We ran optB88-vdW on rev-vdW-DF2 geometries on an ordered monolayer of the sulfonic acid C10H5F17O3S (R-SO3H → RSO3* + ½ H2, R = 1H,1H,2H,2H-perfluorodecyl) on bare Al(111) (2.9 molecules per nm², 1 per cell) (remark: this kind of calculation missed its lab check; such changes were mostly too negative; noisy by about 0.05 eV; a thicker slab binds a little more weakly) and found that its overlayer-induced change in work function ΔW is 0.11 eV. When an ordered monolayer of the phosphonic acid C11H25O3P (R-PO(OH)2 → RPO3H* + ½ H2, R = undecyl) on (110) face of bare tantalum (areal density 3.72 nm⁻², 2-molecule supercell) is calculated with r²SCAN+rVV10 on rev-vdW-DF2 geometries (remark: this kind of calculation missed its lab check; such changes were mostly too negative), the overlayer-induced change in work function ΔW is -2.54 eV.